Simulation summary

## hydroxylated bixbyite In2O3(111), with 3.4 bridging OH per nm², reaction O-H* + InCl3 → O-InCl2* + HCl (first ligand exchange), 1.78 nm² cell
RPBE//r2SCAN+rVV10 results
remark: not checked against measurements
adsorption energy of the reactant before it reacts (negative values mean binding): -0.97 eV
energy of the separated products relative to the separated reactants: 0.50 eV
energy of the separated products relative to the separated reactants, at the best site found: -0.09 eV
reaction energy ΔE, separated reactants → adsorbed products (before desorption): 0.41 eV
ΔE_des of the gaseous product: 0.09 eV